First-principles data

* amorphous 29Al₂O₃–23.7La₂O₃–36.6HfO₂–10.7ZrO₂ (mol%): r2SCAN with HSE06's shift (remark: a learned potential made the glass) theoretical Tauc gap energy E_T 5.59 eV, refractive index (633 nm) 1.967
* a-As₂₇Ge₁₈Ga₁₃Te₃₄.₄Se₇.₆: a learned potential mass density ρ_m 5.044 g cm⁻³, atomic number density 32.92 atoms/nm³, average coordination number 3.043
* amorphous 60Al₂O₃–21.8B₂O₃–18.2SiO₂ (mol%): r²SCAN (remark: a learned potential made the glass) total dielectric constant (electronic + ionic) 7.74
* amorphous 38.9In₂O₃–52.8SnO₂–8.3GeO₂ (mol%): r2SCAN with HSE06's shift (remark: a learned potential made the glass) theoretical Tauc gap energy E_T 2.20 eV, refractive index (633 nm) 2.086
* a-Si₀.₆₆Y₀.₃₄O₀.₉₃₄N₀.₅₉₇: r²SCAN (remark: a learned potential made the glass) theoretical E_g including tail states 3.55 eV
* amorphous 56.7HfO₂–32.2SiO₂–11.1Ta₂O₅ (mol%): r2SCAN with HSE06's shift (remark: a learned potential made the glass) theoretical Tauc gap energy E_T 5.14 eV, refractive index (633 nm) 1.906
* amorphous 91.9GeO₂–8.1Ta₂O₅ (mol%): r2SCAN+rVV10 (remark: a learned potential made the glass) material density 4.425 g cm⁻³, modulus of elasticity 60.0 GPa, cation coordination number (mean) 4.36, mean nearest-neighbour bond distance 1.795 Å, formation energy -1.93 eV atom⁻¹
* amorphous Si30Te55Se15: r2SCAN+rVV10 (remark: a learned potential made the glass) material density 4.270 g cm⁻³, modulus of elasticity 15.4 GPa, average coordination number 2.65, mean nearest-neighbour bond distance 2.510 Å, formation energy -0.0649 eV atom⁻¹
* amorphous Si58B32Al10 oxide: r2SCAN with HSE06's shift (remark: a learned potential made the glass) theoretical Tauc gap energy E_T 7.63 eV, refractive index (633 nm) 1.472
* a-Si₆₀H₃₃O₇ (mass density 2.113 g cm⁻³): r²SCAN (remark: a learned potential made the glass) total dielectric constant (electronic + ionic) 11.0
* a-Al₀.₅₉Si₀.₃₄Hf₀.₀₇O₀.₇₄₉N₀.₆₃₈: r2SCAN with HSE06's shift (remark: a learned potential made the glass) theoretical Tauc gap energy E_T 4.56 eV, refractive index (633 nm) 1.889
* amorphous 56.2Al₂O₃–43.8SrO (mol%): r²SCAN (remark: a learned potential made the glass) total dielectric constant (electronic + ionic) 9.60
* a-Ge₁₁Te₈₉: r2SCAN+rVV10 (remark: a learned potential made the glass) material density 5.617 g cm⁻³, modulus of elasticity 19.0 GPa, average coordination number 2.41, formation energy 0.106 eV atom⁻¹
* a-Al₀.₇₇La₀.₂₃O₁.₀₁₈N₀.₃₂₁: r2SCAN with HSE06's shift (remark: a learned potential made the glass) refractive index (633 nm) 1.895
* amorphous 74.3SnO₂–15Al₂O₃–4.8Ga₂O₃–6ZrO₂ (mol%): r2SCAN+rVV10 (remark: a learned potential made the glass) material density 5.821 g cm⁻³, modulus of elasticity 135 GPa, cation coordination number (mean) 5.55, mean nearest-neighbour bond distance 2.010 Å, formation energy -2.17 eV atom⁻¹
* amorphous Zn69In31 oxide: r2SCAN with HSE06's shift (remark: a learned potential made the glass) refractive index (633 nm) 2.168